Relaxed structures from a DFT study of N on O's site near the interface of amorphous Al2O3 on amorphous In3GaZn2O8

They can include metastable forms and reference structures, such as a clean host or a free molecule. Learned potentials proposed many of the starting structures, and made any amorphous part.

A periodic cell (Al52Ga10In30NO157Zn20, net moment 1 μB), relaxed in r2SCAN:
270
Lattice="11 0 0 0 11 0 0 0 26.1985" pbc="T T T"
O 7.537 9.47 0.249
O 0.332 10.064 0.211
In 8.234 3.514 0.402
In 2.55 3.741 0.648
O 5.537 7.157 0.625
Zn 6.937 0.234 0.819
Zn 3.597 0.334 0.781
O 9.221 5.179 1.009
Ga 5.725 5.266 1.051
In 3.463 7.451 1.107
In 9.393 9.107 1.087
O 5.969 3.188 1.155
O 1.313 7.729 1.162
O 3.848 5.215 1.419
In 0.085 6.026 1.425
Zn 0.042 2.413 1.633
O 9.174 2.236 1.713
O 3.269 9.67 1.741
O 3.286 2.034 1.913
Zn 1.334 9.716 1.963
O 1.033 3.972 2.272
O 5.846 0.107 2.43
O 9.442 7.487 2.41
O 0.859 0.785 2.57
O 8.849 10.521 2.572
Zn 8.456 5.724 2.718
In 5.325 2.116 2.797
O 6.523 5.631 2.755
O 3.935 7.261 3.168
Zn 4.123 5.189 3.423
Ga 10.319 0.089 3.519
Ga 2.335 1.54 3.474
Zn 8.864 2.731 3.537
O 0.568 6.509 3.614
O 0.239 9.436 3.632
In 4.283 9.456 3.57
O 7.156 1.969 3.936
O 9.438 4.507 4.017
Ga 10.192 7.731 4.121
O 4.708 3.526 4.203
O 6.152 8.925 4.213
In 7.264 10.703 4.151
O 3.556 0.378 4.27
In 0.646 4.434 4.318
Zn 2.309 7.122 4.293
O 10.042 1.509 4.605
In 6.417 6.888 4.571
O 2.652 5.289 4.824
O 1.769 2.579 4.886
O 8.541 7.133 5.012
O 2.939 8.724 5.215
Zn 1.174 9.494 5.379
In 6.311 2.883 5.625
O 8.855 10.169 5.564
O 6.854 4.999 5.677
O 10.848 8.097 5.898
Zn 4.313 0.503 6.044
O 6.348 0.495 5.983
In 8.961 4.995 6.067
In 3.14 3.893 6.196
O 0.112 4.85 6.308
O 5.138 6.918 6.252
In 9.163 1.048 6.477
Zn 1.172 1.597 6.521
O 4.513 2.376 6.609
O 8.128 2.955 6.742
In 8.884 8.415 6.843
O 1.17 10.667 6.862
Zn 0.39 6.572 7.071
In 3.884 8.256 7.113
Zn 5.86 5.482 7.31
O 10.609 2.015 7.506
O 4.302 10.295 7.597
O 2.119 2.84 7.735
O 9.365 6.432 7.658
O 1.783 7.771 7.865
O 7.158 8.732 7.96
In 6.434 10.758 7.996
O 4.167 4.718 8.062
Ga 0.929 9.483 8.22
O 8.362 0.551 8.381
In 3.992 2.541 8.696
In 7.772 2.776 8.842
O 10.171 9.165 8.785
O 5.943 1.712 8.91
O 6.824 4.829 8.907
In 0.378 3.034 9.099
O 4.38 8.021 9.217
Zn 8.632 5.604 9.251
O 9.435 3.857 9.701
Zn 2.27 7.525 9.811
O 1.814 9.652 9.842
In 6.558 8.152 9.886
In 3.962 10.096 9.856
O 3.274 1.056 9.971
In 4.8 5.221 10.031
In 9.267 0.092 10.182
O 6.087 10.195 10.182
Ga 10.141 8.069 10.334
O 10.871 1.341 10.364
O 1.827 3.796 10.371
O 8.495 7.206 10.408
O 0.515 6.928 10.614
Zn 1.525 0.457 10.655
O 4.615 3.264 10.711
Zn 5.937 1.637 10.911
O 7.941 1.685 10.858
O 3.191 6.336 11.042
O 6.005 6.494 11.139
O 9.837 9.523 11.522
Ga 2.98 2.837 11.567
In 9.197 2.991 11.834
In 1.402 5.357 11.838
O 3.756 9.519 11.987
Zn 7.851 6.413 12.147
O 2.09 1.384 12.29
In 4.486 7.469 12.296
O 10.832 4.021 12.398
O 7.925 4.551 12.594
O 5.323 1.219 12.679
O 6.254 8.547 12.684
O 2.899 4.167 12.839
Zn 5.542 10.334 12.765
O 9.944 1.431 13.252
Ga 9.912 8.967 13.299
Ga 0.763 1.47 13.529
O 8.7 7.568 13.511
In 2.487 9.475 13.646
O 0.613 8.405 13.758
O 0.87 5.697 13.999
O 3.405 7.544 14.013
Al 10.933 4.247 14.125
Ga 5.875 2.051 14.196
O 5.659 3.898 14.236
Al 7.506 4.223 14.278
Zn 3.834 4.505 14.377
O 7.678 2.426 14.478
In 7.112 8.493 14.59
N 1.299 10.972 14.551
O 0.91 2.903 14.692
O 6.347 10.449 14.666
O 9.441 9.945 14.828
O 9.423 4.506 15.005
Al 0.732 7.104 14.959
In 9.122 1.086 15.198
O 7.261 5.712 15.351
O 3.082 9.382 15.766
O 5.226 1.566 15.92
O 4.037 5.772 15.917
Al 8.958 5.967 15.946
O 10.191 7.257 15.874
Al 3.632 7.636 15.866
O 5.606 7.684 15.955
O 1.907 6.883 16.224
Al 6.132 0.059 16.283
O 2.996 3.526 16.265
Al 9.754 8.967 16.318
Al 1.827 10.498 16.34
Al 1.208 2.638 16.441
Al 5.757 5.857 16.4
O 8.064 8.485 16.623
O 10.378 2.065 16.663
Al 2.359 5.19 16.7
O 7.813 0.398 16.788
O 2.05 1.155 16.883
Al 4.527 2.869 16.946
O 0.639 4.299 17.038
O 0.272 9.711 16.972
O 5.726 4.181 17.218
Al 9.771 3.574 17.397
O 5.483 9.855 17.403
O 8.876 5.155 17.521
Al 6.525 8.286 17.497
O 8.03 2.881 17.829
O 3.839 7.751 17.882
O 6.61 6.415 17.968
Al 7.254 4.454 18.113
O 2.565 10.271 18.232
Al 7.898 1.226 18.344
Al 4.066 9.411 18.345
O 4.196 2.049 18.454
O 2.53 5.304 18.455
Al 2.535 1.161 18.723
Al 0.806 9.626 18.712
O 1.416 2.578 18.855
Al 2.688 6.965 18.961
Al 1.089 4.374 19.092
O 6.451 0.62 19.173
O 10.178 3.497 19.191
O 1.308 8.007 19.183
O 6.805 8.563 19.253
O 10.125 9.099 19.303
O 9.307 0.893 19.372
O 0.016 5.761 19.449
O 0.754 0.212 19.592
Al 10.866 1.861 19.563
Al 7.188 6.828 19.694
O 7.477 4.755 19.87
Al 10.637 7.444 19.923
Al 5.059 1.571 19.97
Al 9.41 5.046 19.965
O 8.898 6.818 20.046
O 4.503 9.385 20.143
Al 6.351 10.019 20.293
Al 9.452 10.37 20.282
O 3.335 0.907 20.404
O 3.402 6.798 20.562
O 1.805 4.336 20.918
O 5.903 6.417 20.871
O 5.888 2.861 20.97
O 7.94 10.234 21.082
O 0.398 1.917 21.306
Al 6.108 4.662 21.319
Al 4.794 7.791 21.301
O 5.542 0.392 21.394
Al 0.915 0.204 21.494
Al 3.765 10.509 21.487
O 9.811 4.644 21.644
O 0.122 7.438 21.637
O 2.049 9.845 21.561
Al 2.913 5.517 21.66
O 10.374 10.416 21.765
O 6.133 8.809 21.977
Al 1.342 3.112 22.102
O 4.334 4.591 22.213
Al 6.475 1.703 22.304
Al 1.67 8.169 22.403
Al 0.084 5.765 22.542
O 3.592 8.285 22.592
O 8.139 2.292 22.694
Al 7.521 9.585 22.666
O 7.152 4.862 22.83
O 1.86 6.319 22.826
O 2.735 2.419 23.009
Al 8.785 4.089 22.98
O 3.952 10.923 23.304
O 0.614 4.059 23.35
O 0.987 0.427 23.453
Al 4.111 3.411 23.518
O 8.935 8.897 23.488
Al 10.405 9.995 23.456
O 7.003 0.09 23.583
O 5.556 2.397 23.691
O 9.789 5.889 23.786
Al 2.623 0.869 23.894
O 0.707 8.811 23.872
O 4.958 6.43 24.09
Al 6.507 5.757 24.24
Al 4.1 7.901 24.219
Al 8.498 1.487 24.265
Al 9.201 7.375 24.435
Al 5.38 10.796 24.359
O 9.796 0.318 24.586
O 9.307 3.357 24.606
O 5.344 9.092 24.825
O 7.506 7.106 24.855
Al 0.033 3.854 24.978
O 3.974 3.387 25.301
Al 0.502 0.607 25.371
O 2.775 8.043 25.354
O 2.323 0.624 25.571
Al 5.653 2.583 25.598
O 6.554 4.596 25.576
Al 0.982 8.405 25.633
O 7.427 1.78 25.662
O 5.156 0.761 25.835
O 10.224 7.768 25.811
Al 6.506 8.208 25.837
O 0.427 2.333 25.869
O 0.99 4.956 25.976

A periodic cell (Al52Ga10In30NO157Zn20, net moment 1 μB), relaxed in r2SCAN:
270
Lattice="11 0 0 0 11 0 0 0 26.1985" pbc="T T T"
O 7.524 9.475 0.24
O 0.315 10.073 0.207
In 8.229 3.523 0.381
In 2.541 3.743 0.639
O 5.533 7.17 0.624
Zn 6.908 0.235 0.792
Zn 3.573 0.337 0.758
O 9.217 5.181 1.005
Ga 5.719 5.277 1.032
O 5.96 3.195 1.141
In 3.454 7.459 1.088
O 1.302 7.739 1.15
In 9.383 9.111 1.063
O 3.841 5.219 1.413
In 0.078 6.035 1.4
Zn 0.034 2.411 1.621
O 9.164 2.241 1.698
O 3.258 9.676 1.732
O 3.281 2.027 1.916
Zn 1.321 9.714 1.956
O 1.032 3.966 2.267
O 5.843 0.106 2.427
O 9.443 7.495 2.396
O 0.854 0.784 2.569
O 8.854 10.51 2.575
O 6.523 5.63 2.739
Zn 8.459 5.723 2.711
In 5.321 2.119 2.779
O 3.923 7.268 3.157
Zn 4.106 5.185 3.411
Ga 10.32 0.082 3.521
Ga 2.332 1.528 3.478
Zn 8.858 2.729 3.519
O 0.562 6.505 3.603
In 4.274 9.452 3.558
O 0.251 9.436 3.651
O 7.148 1.966 3.927
O 9.437 4.501 4.012
Ga 10.199 7.737 4.105
In 7.266 10.7 4.136
O 4.694 3.52 4.203
O 6.142 8.93 4.218
O 3.543 0.357 4.284
In 0.639 4.43 4.311
Zn 2.298 7.116 4.278
In 6.415 6.885 4.536
O 10.032 1.51 4.597
O 2.642 5.278 4.816
O 1.761 2.561 4.899
O 8.541 7.131 4.992
O 2.918 8.709 5.224
Zn 1.164 9.495 5.418
In 6.308 2.879 5.611
O 6.865 4.989 5.644
O 8.864 10.17 5.556
O 10.841 8.087 5.904
Zn 4.349 0.458 6.04
O 6.382 0.489 5.999
In 8.961 4.995 6.061
In 3.146 3.857 6.166
O 5.133 6.886 6.206
O 0.104 4.859 6.305
In 9.16 1.053 6.466
Zn 1.165 1.586 6.549
O 4.517 2.335 6.6
O 8.117 2.958 6.734
In 8.88 8.402 6.804
O 1.111 10.655 6.918
Zn 0.379 6.569 7.089
In 3.868 8.196 7.089
Zn 5.883 5.477 7.276
O 10.585 2.083 7.48
O 4.356 10.223 7.579
O 9.349 6.44 7.668
O 2.127 2.833 7.757
O 1.752 7.763 7.907
O 7.188 8.715 7.946
O 4.18 4.687 8.001
In 6.467 10.742 8.011
Ga 0.89 9.47 8.287
O 8.376 0.569 8.383
In 4.016 2.508 8.678
In 7.784 2.801 8.819
O 6.837 4.865 8.886
O 10.15 9.185 8.926
O 5.975 1.712 8.95
In 0.384 3.054 9.088
O 4.441 7.887 9.15
Zn 8.626 5.669 9.288
O 9.439 3.912 9.714
In 6.601 8.036 9.832
In 3.988 9.989 9.8
O 3.354 0.952 9.863
In 4.698 5.31 9.942
Zn 2.192 7.531 9.867
O 1.833 9.618 9.883
In 9.323 0.115 10.164
O 6.13 10.068 10.196
O 10.954 1.324 10.303
O 1.749 3.914 10.399
Ga 10.094 8.119 10.522
Zn 1.631 0.508 10.614
O 8.487 7.179 10.578
O 4.556 3.329 10.681
O 0.45 6.94 10.682
O 7.987 1.729 10.864
Zn 5.925 1.783 10.937
O 3.149 6.36 11.056
O 5.985 6.432 11.131
Ga 2.95 3.023 11.588
O 9.767 9.605 11.634
In 9.1 3.177 11.77
In 1.322 5.413 11.896
O 3.878 9.408 11.912
O 2.186 1.491 12.223
In 4.564 7.39 12.328
Zn 5.782 10.195 12.328
Zn 7.746 6.49 12.401
O 5.448 1.02 12.584
O 10.85 3.715 12.553
O 7.835 4.539 12.69
O 6.441 8.45 12.721
O 2.837 4.277 12.914
O 10.263 0.807 13.407
Ga 10.35 9.901 13.393
Ga 0.984 1.55 13.583
In 2.716 9.496 13.664
O 0.664 8.638 13.798
O 0.598 5.821 13.872
O 3.471 7.545 13.997
O 8.44 7.027 14.132
Ga 5.972 1.602 14.242
O 5.55 3.469 14.152
Al 10.934 4.24 14.232
Al 7.26 3.999 14.28
O 7.777 2.256 14.366
N 1.614 0.039 14.537
Zn 3.844 4.251 14.478
In 7.219 8.635 14.666
O 6.367 10.588 14.745
O 0.954 2.917 14.786
Al 0.654 7.209 14.917
O 9.302 9.87 14.922
O 9.515 4.391 15.24
In 9.178 1.061 15.361
O 7.099 5.292 15.496
Al 8.823 6.044 15.707
O 3.172 9.343 15.81
O 4.03 5.723 15.883
Al 3.665 7.59 15.85
O 10.227 7.26 15.96
O 5.642 7.635 15.958
O 5.274 1.522 16.056
O 1.917 6.863 16.083
O 3.014 3.501 16.305
Al 1.913 10.471 16.347
Al 6.174 0.045 16.445
Al 9.754 8.906 16.408
Al 5.696 5.809 16.474
Al 1.24 2.636 16.578
O 10.412 2.089 16.736
Al 2.358 5.205 16.676
O 8.057 8.505 16.733
O 7.862 0.385 16.895
O 2.08 1.123 16.899
O 0.302 9.734 16.925
Al 4.529 2.832 17.025
O 0.669 4.359 16.993
Al 9.76 3.754 17.18
O 5.622 4.175 17.387
O 8.841 5.299 17.485
Al 6.514 8.232 17.532
O 5.493 9.797 17.455
O 8.03 2.943 17.723
O 3.82 7.706 17.875
O 6.555 6.414 18.007
Al 7.269 4.512 18.057
O 2.574 10.244 18.241
Al 4.054 9.362 18.344
Al 7.89 1.334 18.377
O 2.51 5.326 18.433
O 4.136 2.011 18.512
Al 2.496 1.133 18.75
O 1.405 2.612 18.742
Al 0.802 9.647 18.677
Al 1.047 4.413 19.039
Al 2.658 6.966 18.971
O 10.181 3.572 19.081
O 6.431 0.667 19.16
O 1.29 8.032 19.169
O 6.778 8.544 19.294
O 10.11 9.147 19.257
O 9.285 0.964 19.399
O 0.761 0.263 19.511
Al 10.834 1.927 19.468
O 0.022 5.81 19.451
Al 7.18 6.814 19.715
O 7.476 4.765 19.851
Al 9.403 5.074 19.896
Al 10.612 7.481 19.907
Al 5.02 1.572 20
O 8.89 6.847 20.052
O 4.483 9.383 20.144
Al 6.331 10.025 20.278
Al 9.424 10.41 20.252
O 3.263 0.907 20.465
O 3.392 6.808 20.561
O 1.8 4.341 20.882
O 5.894 6.413 20.895
O 5.872 2.859 20.981
O 7.92 10.256 21.066
O 0.398 1.953 21.223
Al 6.109 4.657 21.299
Al 4.793 7.794 21.297
Al 0.922 0.242 21.417
O 5.517 0.389 21.385
O 2.008 9.839 21.531
Al 3.733 10.48 21.495
O 9.799 4.655 21.594
Al 2.9 5.516 21.641
O 0.093 7.475 21.625
O 10.375 10.457 21.713
O 6.118 8.817 21.992
Al 1.326 3.127 22.065
O 4.319 4.599 22.212
Al 6.468 1.699 22.303
Al 1.646 8.181 22.379
Al 0.057 5.781 22.49
O 3.576 8.314 22.578
O 8.13 2.301 22.681
Al 7.513 9.601 22.65
O 7.143 4.862 22.821
O 1.834 6.33 22.792
Al 8.786 4.108 22.947
O 2.71 2.442 23.004
O 0.587 4.066 23.318
O 3.927 10.928 23.3
O 0.963 0.453 23.416
Al 10.416 10.033 23.406
Al 4.097 3.417 23.508
O 8.941 8.928 23.46
O 6.982 0.102 23.567
O 5.538 2.394 23.688
O 9.766 5.902 23.744
Al 2.597 0.884 23.868
O 0.701 8.838 23.857
O 4.951 6.452 24.09
Al 6.501 5.771 24.217
Al 4.085 7.921 24.203
Al 8.499 1.514 24.251
Al 5.361 10.808 24.343
Al 9.197 7.397 24.396
O 9.788 0.333 24.567
O 9.3 3.369 24.589
O 7.501 7.127 24.828
O 5.322 9.108 24.827
Al 0.031 3.857 24.952
O 3.964 3.394 25.297
O 2.76 8.048 25.341
Al 0.484 0.615 25.354
O 2.302 0.625 25.548
O 7.417 1.79 25.647
Al 5.641 2.587 25.585
O 6.549 4.617 25.567
Al 0.968 8.418 25.612
O 5.146 0.766 25.832
O 10.216 7.767 25.787
Al 6.494 8.215 25.818
O 0.417 2.34 25.857
O 0.983 4.957 25.961

A periodic cell (Al52Ga10In30NO157Zn20, charge +1), relaxed in r2SCAN:
270
Lattice="11 0 0 0 11 0 0 0 26.1985" pbc="T T T"
O 7.54 9.476 0.247
O 0.336 10.072 0.215
In 8.235 3.526 0.408
O 5.536 7.162 0.615
In 2.557 3.732 0.652
Zn 6.936 0.242 0.799
Zn 3.6 0.329 0.776
O 9.236 5.18 1.008
Ga 5.73 5.276 1.042
In 3.463 7.451 1.095
In 9.398 9.106 1.073
O 5.983 3.196 1.15
O 1.315 7.737 1.159
O 3.856 5.21 1.423
In 0.099 6.026 1.421
Zn 0.049 2.406 1.633
O 9.18 2.23 1.703
O 3.278 9.665 1.739
O 3.303 2.019 1.929
Zn 1.341 9.71 1.965
O 1.049 3.955 2.28
O 5.861 0.103 2.429
O 9.463 7.49 2.404
O 0.872 0.773 2.573
O 8.872 10.504 2.581
O 6.542 5.627 2.743
Zn 8.479 5.721 2.718
In 5.342 2.115 2.786
O 3.938 7.253 3.163
Zn 4.113 5.172 3.418
Ga 10.339 0.073 3.525
Ga 2.35 1.513 3.483
Zn 8.878 2.718 3.526
O 0.574 6.489 3.616
In 4.287 9.433 3.568
O 0.269 9.426 3.662
O 7.168 1.955 3.934
O 9.454 4.49 4.016
Ga 10.217 7.729 4.113
In 7.28 10.685 4.133
O 4.71 3.512 4.216
O 6.157 8.915 4.226
O 3.551 0.335 4.295
In 0.652 4.411 4.327
Zn 2.311 7.1 4.28
In 6.424 6.869 4.542
O 10.054 1.498 4.604
O 2.651 5.265 4.829
O 1.78 2.54 4.908
O 8.555 7.113 4.995
O 2.934 8.684 5.234
Zn 1.183 9.479 5.424
In 6.333 2.864 5.617
O 8.876 10.149 5.558
O 6.88 4.971 5.66
O 10.858 8.071 5.919
Zn 4.367 0.445 6.041
O 6.397 0.473 6
In 8.973 4.988 6.061
In 3.174 3.835 6.157
O 5.15 6.862 6.216
O 0.111 4.825 6.328
In 9.174 1.033 6.462
Zn 1.2 1.546 6.553
O 4.545 2.321 6.611
O 8.15 2.942 6.74
In 8.885 8.382 6.798
O 1.177 10.615 6.939
Zn 0.392 6.544 7.096
In 3.871 8.158 7.092
Zn 5.894 5.455 7.292
O 10.624 1.974 7.524
O 4.374 10.193 7.577
O 2.148 2.823 7.746
O 9.362 6.433 7.671
O 1.765 7.725 7.937
O 4.196 4.673 8.035
O 7.201 8.69 7.958
In 6.483 10.718 8.005
Ga 0.908 9.429 8.296
O 8.384 0.543 8.378
In 4.04 2.506 8.682
In 7.796 2.778 8.816
O 6.852 4.848 8.908
O 5.988 1.682 8.961
O 10.172 9.173 8.959
In 0.414 3.044 9.067
O 4.426 7.844 9.162
Zn 8.641 5.657 9.283
O 9.471 3.901 9.68
In 3.983 9.996 9.75
In 6.608 8.008 9.834
O 3.329 0.961 9.862
Zn 2.251 7.495 9.894
O 1.836 9.608 9.904
In 4.728 5.285 9.978
In 9.361 0.086 10.133
O 6.117 10.035 10.192
O 10.935 1.364 10.375
O 1.799 3.845 10.407
Ga 10.13 8.093 10.55
Zn 1.601 0.509 10.597
O 8.515 7.159 10.591
O 4.602 3.299 10.7
O 0.5 6.92 10.72
O 8.021 1.704 10.861
Zn 5.978 1.781 10.954
O 3.186 6.335 11.153
O 6.017 6.415 11.166
Ga 2.994 2.925 11.577
O 9.788 9.598 11.649
In 9.167 3.154 11.717
O 3.883 9.338 11.831
In 1.353 5.339 11.907
O 2.27 1.371 12.256
Zn 5.781 10.181 12.28
Zn 7.798 6.424 12.391
In 4.615 7.368 12.388
O 10.866 3.765 12.541
O 5.475 0.988 12.586
O 7.874 4.481 12.671
O 6.438 8.462 12.742
O 2.856 4.158 12.925
In 2.538 9.41 13.356
Ga 10.376 9.838 13.408
O 10.503 0.712 13.567
Ga 1.231 1.44 13.73
O 0.624 8.472 13.686
O 0.739 5.721 13.953
O 8.464 7.005 14.121
O 3.561 7.747 14.1
O 5.6 3.397 14.152
Al 10.965 4.18 14.238
Ga 6.026 1.528 14.255
Al 7.31 3.937 14.26
O 7.842 2.197 14.359
Zn 3.865 4.087 14.478
In 7.268 8.643 14.648
N 1.737 10.831 14.629
O 0.986 2.863 14.815
O 6.449 10.598 14.784
Al 0.668 7.151 14.916
O 9.318 9.815 14.927
O 9.536 4.362 15.232
O 3.158 10.326 15.302
In 9.234 1.027 15.383
O 7.118 5.253 15.452
Al 8.833 6.012 15.687
O 4.065 5.645 15.85
Al 3.769 7.424 15.844
O 5.652 7.583 15.949
O 10.255 7.227 15.965
O 5.347 1.525 16.099
O 1.988 6.923 16.071
O 3.031 3.477 16.326
Al 9.755 8.866 16.421
Al 6.23 0.047 16.483
Al 5.745 5.739 16.459
Al 1.816 10.569 16.465
Al 1.221 2.68 16.621
Al 2.364 5.192 16.664
O 8.06 8.46 16.727
O 10.417 2.108 16.769
O 7.93 0.345 16.936
O 1.99 1.179 17.009
Al 4.555 2.806 17.048
O 0.683 4.395 16.979
O 0.281 9.72 16.972
Al 9.742 3.752 17.199
O 5.644 4.154 17.402
O 5.465 9.763 17.388
O 8.821 5.292 17.464
Al 6.515 8.202 17.519
O 8.035 2.925 17.748
O 3.775 7.773 17.774
O 6.543 6.397 18.009
Al 7.279 4.489 18.093
O 2.581 10.197 18.152
Al 7.917 1.318 18.404
O 2.522 5.356 18.415
Al 4.089 9.384 18.387
O 4.136 2.01 18.538
Al 0.801 9.65 18.731
Al 2.482 1.187 18.81
O 1.412 2.676 18.811
Al 2.669 6.994 18.951
O 6.432 0.635 19.14
O 10.175 3.597 19.087
Al 1.066 4.453 19.079
O 1.303 8.041 19.196
O 6.758 8.54 19.277
O 10.124 9.162 19.307
O 9.309 0.978 19.438
O 0.813 0.288 19.523
Al 10.842 1.962 19.506
O 0.023 5.834 19.454
Al 7.181 6.81 19.72
O 7.494 4.767 19.868
Al 9.413 5.085 19.925
Al 10.611 7.492 19.941
Al 5.039 1.559 20.017
O 8.89 6.858 20.058
O 4.481 9.382 20.148
Al 6.344 10.011 20.304
Al 9.435 10.428 20.293
O 3.277 0.892 20.479
O 3.424 6.818 20.531
O 1.806 4.377 20.897
O 5.908 6.406 20.903
O 5.902 2.845 20.986
O 7.93 10.254 21.08
O 0.413 1.972 21.249
Al 6.121 4.648 21.319
Al 4.812 7.783 21.314
O 5.532 0.379 21.386
Al 0.94 0.264 21.468
O 2.008 9.841 21.534
Al 3.74 10.467 21.528
O 9.826 4.662 21.609
Al 2.926 5.539 21.64
O 0.095 7.481 21.651
O 10.389 10.48 21.743
O 6.137 8.818 21.971
Al 1.345 3.152 22.084
O 4.335 4.6 22.2
Al 6.493 1.686 22.328
Al 1.65 8.198 22.396
Al 0.08 5.79 22.517
O 3.597 8.339 22.573
O 8.154 2.308 22.695
Al 7.518 9.603 22.669
O 7.159 4.867 22.83
O 1.864 6.356 22.792
O 2.732 2.461 23.006
Al 8.806 4.128 22.966
O 0.615 4.092 23.339
O 3.941 10.941 23.315
O 0.998 0.473 23.424
Al 10.416 10.034 23.432
Al 4.119 3.432 23.515
O 8.947 8.93 23.473
O 6.976 0.102 23.563
O 5.555 2.405 23.693
O 9.77 5.902 23.754
Al 2.626 0.913 23.891
O 0.713 8.853 23.869
O 4.962 6.459 24.052
Al 6.509 5.776 24.226
Al 4.096 7.925 24.206
Al 8.556 1.562 24.275
Al 9.202 7.397 24.412
Al 5.373 10.812 24.361
O 9.816 0.346 24.58
O 9.328 3.373 24.601
O 7.507 7.131 24.837
O 5.337 9.107 24.827
Al 0.055 3.865 24.974
O 3.979 3.396 25.303
O 2.771 8.044 25.342
Al 0.512 0.616 25.373
O 2.328 0.632 25.566
O 7.439 1.798 25.648
Al 5.662 2.594 25.589
O 6.554 4.618 25.57
Al 0.981 8.419 25.625
O 5.166 0.773 25.843
O 10.229 7.772 25.791
Al 6.505 8.22 25.83
O 0.444 2.344 25.868
O 1.008 4.963 25.978
